* freestanding (100)-oriented antipolar Pbca Hf0.5Zr0.5O2 thin film with a thickness of 6 cation layers, indexed on a 10.0 × 5.2 × 5.1 Å cell, Hf and Zr in alternate planes, with 1 HF taken up on each face per 27 Å² cell: r2SCAN+rVV10 (remark: not checked against measurements) average bond length d_avg between surface OH and its 2 coordinating cations 2.11 Å, average Bader charge on surface OH groups coordinated to 2 metal atoms -0.65 e
* isolated slab of 10 cation layers cleaved from bulk α-Ga2O3 (corundum, R-3c) along the (10-10) plane, indexed on a 5.0 × 5.0 × 13.4 Å cell, with 3 H2O taken up on each face per 67 Å² cell: r2SCAN+rVV10 (remark: not checked against measurements) average bond length d_avg between surface OH and its 2 coordinating cations 1.95 Å, average Bader charge on surface OH groups coordinated to 2 metal atoms -0.64 e, average bond length d_avg between surface OH and its 3 coordinating cations 2.09 Å, average Bader charge on surface OH groups coordinated to 3 metal atoms -0.67 e